DFT results

Calculations on CsNaHgS2 [Cmme] with r2SCAN+rVV10 yield an elastic constant (C44) of 11.3 GPa, an elastic constant (C55) of 12.8 GPa and an elastic constant (C66) of 6.8 GPa.
With r2SCAN+U, we obtain for NaCo(CO3)(SO4) [P1] a mean Bader basin volume (Na) of 9.3 Å³, a mean Bader basin volume (Co) of 8.3 Å³, a mean Bader basin volume (C) of 3.4 Å³, a mean Bader basin volume (S) of 3.5 Å³ and a mean Bader basin volume (O) of 16.0 Å³.
Calculations on Sr2NiNbO6 [I4/m] with r2SCAN+U yield a mean Bader basin volume (Sr) of 15.5 Å³, a mean Bader basin volume (Ni) of 7.4 Å³, a mean Bader basin volume (Nb) of 8.7 Å³ and a mean Bader basin volume (O) of 12.3 Å³.
With r²SCAN, we obtain for Pd3Cu5Au3 [Cm] a states at Fermi level with spin-orbit coupling of 0.29 per eV per atom.
With r²SCAN, we obtain for Fe2Rh5ZnB2 [P4/mbm] a resistivity times mean free path along worst axis of 36.5 ×10⁻¹⁶ Ω m² and a spin polarisation of current of 30 %.
Calculations on LaY2 [C2/m] with r²SCAN yield an electrons per atom (filled shells, La 5d) of 2.5, a band centre from the Fermi level (filled shells, La 5d) of -1.01 eV, an electrons per atom (filled shells, La 4f) of 0.1, a band centre from the Fermi level (filled shells, La 4f) of -0.59 eV, an electrons per atom (filled shells, Y 4d) of 1.9 and a band centre from the Fermi level (filled shells, Y 4d) of -0.89 eV.
With r2SCAN+rVV10, we obtain for ordered Ba0.5Sr0.5SnSe2 [P2/m] an electron density of states mass of 0.30 m_e, an effective density of conduction states at 300 K of 4.1e+18 per cm³, a distance to the next conduction band of 0.87 eV, a hole mass of 0.50 m_e, a hole density of states mass of 0.70 m_e and an effective density of valence states at 300 K of 1.5e+19 per cm³.
Calculations on V5Fe3 [P4/mmm] with r²SCAN yield a states at the Fermi level per eV per atom of its element (V 3d) of 0.82 and a states at the Fermi level per eV per atom of its element (Fe 3d) of 0.32.